Simulation summary

compound & space group & functional & result \\
\hline
Li2Mn3Fe2O10 & Cm & r2SCAN+U & density 4.71 g cm⁻³; energy above the lowest-energy combination of other phases 93 meV atom⁻¹ \\
CsTlY2Te4 & P2/m & r2SCAN+rVV10 & bulk modulus 33 GPa; shear modulus G 18 GPa; Young's modulus E 45 GPa \\
Li4Y3Al7 & Immm & PBE & computed E_g 0.00 eV \\
In7IrSiO8 & F-43m & PBE & magnetic moment per atom 0.00 μB/atom \\
Mg3PN & R-3c & r2SCAN+rVV10 & magnetic moment per atom 0.00 μB/atom \\
Rb2OsNbO6 & P63mc & r2SCAN & computed E_g 0.99 eV \\
orthorhombic lithium indium sulfide & - & an optimally tuned hybrid (PBE-based) & SR exact-exchange weight from optimal tuning 31.3 %; spread Ω of the Wannier function used in the optimal tuning 2.12 Å² \\
NiGa2Se4 & P1 & r2SCAN & density 5.13 g cm⁻³; atomization energy per atom 3.49 eV atom⁻¹ \\
Ba4Sb2B2Se9 & P2/m & r2SCAN+rVV10 & cell volume per atom 29.4 Å^3/atom \\
CdMn3S4 & Pmn21 & r2SCAN & magnetization allowing for noncollinear spins 0.00 T; net magnetization per magnetic atom after relaxation of the spin directions 0.00 μB \\
CsAu2P & P4/nmm & HSE06 & computed E_g 0.61 eV \\
La4Co2Fe2O11 & Pm & r2SCAN & cell volume per atom 12.7 Å^3/atom \\